MACE-MPA-0+D3(BJ) (machine-learned potential) run on Sr2CdPBi (Cmc21) finished: Hill-averaged shear modulus GH = 22.06 GPa, VRH Young's modulus = 55.94 GPa, νH = 0.268, longitudinal wave velocity of the polycrystalline aggregate = 3.425 km/s, polycrystalline shear wave velocity = 1.927 km/s, Debye temperature ΘD from the average sound velocity = 206.6 K
MACE-MPA-0 (machine-learned potential) run on TaNi6As (P4/mmm) finished: Hill-averaged shear modulus GH = 67.29 GPa, VRH Young's modulus = 180.0 GPa, stiffness matrix element C11 = 261.6 GPa, stiffness matrix element C12 = 147.9 GPa, stiffness matrix element C13 = 147.2 GPa, stiffness matrix element C33 = 255.4 GPa
MACE-MPA-0 (machine-learned potential) run on Co5Zn3 (Cmmm) finished: Hill-averaged shear modulus GH = 44.92 GPa, VRH Young's modulus = 123.3 GPa, νH = 0.373, longitudinal wave velocity of the polycrystalline aggregate = 5.088 km/s, polycrystalline shear wave velocity = 2.289 km/s, Debye temperature ΘD from the average sound velocity = 336.8 K
PET-OMAD-S (machine-learned potential) run on Ta2NbW2V4 (C2/m) finished: Hill-averaged shear modulus GH = 41.94 GPa, VRH Young's modulus = 117.2 GPa, νH = 0.398, longitudinal wave velocity of the polycrystalline aggregate = 4.446 km/s, polycrystalline shear wave velocity = 1.833 km/s, Debye temperature ΘD from the average sound velocity = 249.4 K
EAM (force field) run on C15 ZrCo2 (Fd-3m) finished: Hill-averaged shear modulus GH = 64.02 GPa, VRH Young's modulus = 169.8 GPa, stiffness matrix element C11 = 228.1 GPa, stiffness matrix element C12 = 129.6 GPa, stiffness matrix element C44 = 76.33 GPa, νH = 0.326; vs experiment: C11 = 233 GPa
r2SCAN+D3(BJ) run on TaI3Br (C2/m) finished: Hill-averaged shear modulus GH = 9.21 GPa, VRH Young's modulus = 23.17 GPa, νH = 0.258
rVV10 run on Zr2I5Cl (Amm2) finished: Hill-averaged shear modulus GH = 9.16 GPa, VRH Young's modulus = 22.97 GPa, νH = 0.254
r²SCAN run on Rb4IrS4 (C2/m) (remark: not the ground state) finished: Hill-averaged shear modulus GH = 9.28 GPa, VRH Young's modulus = 24.06 GPa, highest spin magnetic moment among all atomic sites = 1.386 Bohr magnetons, νH = 0.296, longitudinal wave velocity of the polycrystalline aggregate = 2.906 km/s, polycrystalline shear wave velocity = 1.564 km/s
MACE-MPA-0 (machine-learned potential) run on MnFe4Ni3 (Pmm2) finished: Hill-averaged shear modulus GH = 78.18 GPa, VRH Young's modulus = 199.1 GPa, νH = 0.273, longitudinal wave velocity of the polycrystalline aggregate = 5.510 km/s, polycrystalline shear wave velocity = 3.079 km/s, Debye temperature ΘD from the average sound velocity = 452.9 K
Stillinger-Weber (force field) run on Hg7S5SeTe (R3m) finished: Hill-averaged shear modulus GH = 20.45 GPa, VRH Young's modulus = 55.20 GPa, stiffness matrix element C11 = 88.36 GPa, stiffness matrix element C12 = 48.57 GPa, stiffness matrix element C13 = 44.91 GPa, stiffness matrix element C33 = 95.73 GPa
MACE-MPA-0 (machine-learned potential) run on PuIn3 (Pm-3m) (remark: not the ground state) finished: Hill-averaged shear modulus GH = 34.98 GPa, VRH Young's modulus = 85.46 GPa, stiffness matrix element C11 = 87.70 GPa, stiffness matrix element C12 = 32.86 GPa, stiffness matrix element C44 = 41.17 GPa, νH = 0.222
SevenNet-l3i5 (machine-learned potential) run on Cr6GaP (Pm-3) finished: Hill-averaged shear modulus GH = 69.71 GPa, VRH Young's modulus = 192.5 GPa, stiffness matrix element C11 = 387.6 GPa, stiffness matrix element C12 = 209.9 GPa, stiffness matrix element C44 = 59.23 GPa, νH = 0.381